monoclinic Hf$_4$CO (P2$_1$/c) / r2SCAN meta-GGA / crystal density: 13.07 g/cm^3 / energy above the convex hull of competing phases: 62 meV/atom / cohesive energy E$_c$: 7.28 eV/atom / total DOS at the Fermi energy: 0.31 per eV per atom
CsKAg2Te2 (P-3m1) / a thermal average over PBEsol's bands (fitted to HSE06's, with spin-orbit coupling) / hole conductivity effective mass (HSE06 bands): 0.221 mₑ
triclinic Mn$_4$O$_7$ (P-1) / r2SCAN meta-GGA / net magnetic moment μ: 0.00 μ_B/atom
Na2MgSnTe4 (C2) / r2SCAN meta-GGA / high-frequency dielectric constant ε$_∞$ (r2SCAN): 6.61
Cs2AgTaTe4 (Fddd) / r2SCAN+rVV10 / r2SCAN-BTE phonon thermal conductivity at 300 K, maximised over all directions: 0.68 W/(m K)
Sc2MgZn3 (P4/mmm), (102) surface / r2SCAN meta-GGA / γ$_{surf}$: 1.35 J/m2
rhombohedral YZn$_2$SbO$_6$ (R3) / r2SCAN meta-GGA / crystal density: 6.24 g/cm^3 / cohesive energy E$_c$: 4.79 eV/atom
cubic uranium trisilicide (Pm-3m) / r2SCAN meta-GGA / largest atom-resolved magnetic moment: 1.07 Bohr magnetons / saturation magnetic polarisation J$_s$: 0.00 T / absolute spin polarisation at the Fermi level: 0.00 % / energy change from FM to the most stable non-FM ordering: -34 meV per magnetic atom
tetragonal AgZn$_2$GaS$_4$ (I-4), temperature: 600, bands: hse06, carriers: holes, doping: 19 / AMSET without the carriers' screening of phonons (r2SCAN's bands fitted to HSE06's, with spin-orbit coupling) / p-type Seebeck coefficient S (10¹⁹ cm⁻³, 600 K, AMSET): 462 μV/K / AMSET-calculated p-type power factor maximized over carrier concentration at 600 K: 11.5 μW/(cm K²) / (S²σ)_max for hole doping along the highest-PF axis (AMSET, T = 600 K): 12.3 μW/(cm K²) / AMSET peak σS² along the most favorable axis divided by σS² along the least favorable axis at equal p-type doping and 600 K: 1.2 / peak p-type ZT at 600 K with an assumed lattice thermal conductivity: 0.47
orthorhombic InSbSe (Pnma) / G₀W₀@r2SCAN (with r2SCAN's spin-orbit coupling added) / computed G0W0+SOC direct band gap: 1.53 eV / computed G₀W₀+SOC gap difference E$_g$(direct) − E$_g$(fundamental): 0.16 eV
orthorhombic Si$_2$Se (Cmcm), (001) surface plane / r2SCAN meta-GGA / γ$_{surf}$: 0.31 J/m2
orthorhombic Zr$_3$CBi (Cmcm), gap: HSE06 / an index that was given by hand (remark: with an index that was given by hand) / mask's best-focus shift between two pitches: 12.2 nm / film thickness required to reach an optical density of 3 at 193 nm: 47 nm / image contrast of the mask's dense lines: 91.7 % / n$_{film}$(193 nm): 1.14 / thin-film extinction coefficient (k) at λ = 193 nm: 2.38
AlTe (R3m) / HSE06+D3 / computed minimum direct energy gap: 2.49 eV / crystal density: 4.38 g/cm^3 / energy above the convex hull of competing phases: 16 meV/atom
trigonal Ge$_5$As$_2$Te$_8$ (P-3m1) / r2SCAN+D4 / atomic volume: 26.9 Å³/atom
monoclinic SrSn$_3$S$_4$ (Pm) / DD-r2SCANH with spin-orbit coupling / computed energy gap: 1.16 eV
orthorhombic Si$_2$(CN$_2$)N$_2$ (Aea2) / HSE06 hybrid DFT / static relative permittivity: 6.3
tetragonal SrY$_2$O$_2$ (I4/mmm), (103) surface plane / DFT (PBEsol) / workfunction: 2.85 eV
cubic Nd$_6$TmS$_8$ (Fm-3m) / r2SCAN meta-GGA (remark: 4f moments left out) / net magnetic moment μ: 0.00 μ_B/atom
monoclinic Y$_4$Ga$_2$O (P2$_1$/m) / r2SCAN meta-GGA / modulus of rigidity: 31 GPa / E: 79 GPa
tetragonal Ti$_4$NbIn$_3$ (I4/mmm) / r2SCAN meta-GGA / crystal density: 7.08 g/cm^3 / energy above the convex hull of competing phases: 6 meV/atom / cohesive energy E$_c$: 4.28 eV/atom / total DOS at the Fermi energy: 0.48 per eV per atom
ThAl3 (P63/mmc), (10-11) surface / r2SCAN meta-GGA / workfunction: 3.97 eV
tetragonal ZnIn$_2$GeN$_4$ (I-42m) / r2SCAN meta-GGA / lattice thermal conductivity κ$_a$ at 300 K from r2SCAN BTE calculations: 38.90 W/(m K) / lattice contribution to the thermal conductivity along b at 300 K (Boltzmann transport, r2SCAN meta-GGA): 38.90 W/(m K) / c-axis κ$_{lat}$ at 300 K from first-principles Boltzmann transport (r²SCAN): 38.94 W/(m K) / Λ at κ$_{cum}$/κ$_L$ = 0.5 (r2SCAN phonon BTE, 300 K): 205.9 nm / mean κ$_{lat}$ at 300 K with no phonon–isotope scattering (r2SCAN phonon BTE): 40.25 W/(m K) / 4ph scattering rate Γ$_{4ph}$ normalised by the total rate for heat-carrying modes at 300 K (BTE with r2SCAN force constants): 4.4 %
monoclinic niobium sesquioxide (C2/c) / HSE06 hybrid DFT / computed energy gap: 0.00 eV
Pt2AuZn (P4/mmm) / r2SCAN meta-GGA / degree of current spin polarization (negative when minority-spin dominated): 0.00 % / minimum plasma energy ħω_p over all directions: 7.21 eV / plasma frequency maximized over polarization directions: 7.52 eV / electron mean free path–resistivity product λρ_0: 8.9 10⁻¹⁶ Ω m² / (ρλ)_min (best transport axis): 8.3 10⁻¹⁶ Ω m² / resistivity times electron mean free path along the axis where the product is largest: 10.5 10⁻¹⁶ Ω m²
cubic Sc$_3$Se$_3$S (Pm-3m) / r2SCAN+rVV10, with independent particles / thin-film extinction coefficient (k) at λ = 193 nm: 1.49 / n$_{film}$(193 nm): 1.60
rhombohedral CdGaSbTe (R3m) / r2SCAN+rVV10 / lattice thermal conductivity κ$_a$ at 300 K from r2SCAN BTE calculations: 7.38 W/(m K) / lattice contribution to the thermal conductivity along b at 300 K (Boltzmann transport, r2SCAN meta-GGA): 7.38 W/(m K) / c-axis κ$_{lat}$ at 300 K from first-principles Boltzmann transport (r²SCAN): 5.85 W/(m K) / Λ at κ$_{cum}$/κ$_L$ = 0.5 (r2SCAN phonon BTE, 300 K): 52.2 nm / mean κ$_{lat}$ at 300 K with no phonon–isotope scattering (r2SCAN phonon BTE): 7.00 W/(m K) / 4ph scattering rate Γ$_{4ph}$ normalised by the total rate for heat-carrying modes at 300 K (BTE with r2SCAN force constants): 21.2 %
tetragonal Be$_2$SeS (P-4m2) / HSE06 hybrid DFT / lattice thermal conductivity κ$_a$ at 300 K (Boltzmann transport, HSE06 hybrid functional): 92.94 W/(m K) / lattice thermal conductivity κ$_b$ at 300 K from HSE06 BTE calculations: 92.94 W/(m K) / κ$_L$,c (300 K, BTE, HSE06): 66.74 W/(m K) / Λ$_{50}$ at 300 K (phonon BTE, HSE06): 223.3 nm / average lattice thermal conductivity without isotope scattering at 300 K from the Boltzmann transport equation using HSE06: 112.93 W/(m K) / 4-phonon scattering normalised by total scattering for heat-transporting modes at 300 K (phonon Boltzmann equation, HSE06 hybrid DFT): 4.5 %
tetragonal CsAgO (I4/mmm), (001) surface plane / r2SCAN meta-GGA / γ$_{surf}$: 0.22 J/m2
cubic CoNi$_3$Si$_8$ (Pm-3m), (111) surface plane, spin-restricted / r2SCAN meta-GGA / γ$_{surf}$: 1.30 J/m2
monoclinic Sr$_2$SiS$_4$ (P2$_1$/m) / r2SCANh / optical permittivity ε$_{opt}$: 4.24 / min ω$_{opt}$(Γ): -30 cm⁻¹ / maximum phonon frequency ω$_{max}$ at Γ (with NAC): 581 cm⁻¹
cubic AuIn (Pm-3m) / r2SCAN meta-GGA / atomic volume: 20.7 Å³/atom
hexagonal Sr$_4$Pd$_5$As$_3$ (P-6m2), (10-14) surface plane / r2SCAN meta-GGA / γ$_{surf}$: 0.85 J/m2